Formula; System; Method; Remark; min. d(Ru–Ti), adsorbate Ru to surface Ti [Å]
(benzene)(1,3-cyclohexadiene)ruthenium adsorbed on TiN(111), with a full layer of O in the places of the next N; associative (non-dissociative) adsorption at 1.08 nm⁻²; rev-vdW-DF2; "an idealized termination; a bond of the surface opens"; 2.81
RuCp2 adsorbed on bare Ti(0001); associative (non-dissociative) adsorption at 0.84 nm⁻²; vdW-DF2; "partly dissociated, with a bond stretched by over 18%; at best metastable, as a reacted form is lower in r2SCAN+rVV10"; 2.54